At the r2SCAN level, H4Na2Pt in I4/mmm, no. 139 shows a principal EFG component V_zz at the Na site of -0.27 ×10²¹ V/m², an asymmetry parameter of the electric field gradient at Na of 0.00, a magnitude of the Na quadrupole coupling constant of 0.675 MHz, a highest-frequency Na NQR line of 0.338 MHz, a principal EFG component V_zz at the H site of 1.18 ×10²¹ V/m² and an asymmetry parameter of the electric field gradient at H of 0.01.

At the r2SCAN level, Co2Sc4Sn5 in P2/m, no. 10 shows a principal EFG component V_zz at the Co site of 6.30 ×10²¹ V/m², an asymmetry parameter of the electric field gradient at Co of 0.71, a magnitude of the Co quadrupole coupling constant of 64.0 MHz and a highest-frequency Co NQR line of 13.0 MHz.